DFT results

r²SCAN run on YIr2B2 in Fddd finished: nearest neighbours (Ir–B) = 2.07 Å, nearest neighbours (Y–B) = 2.97 Å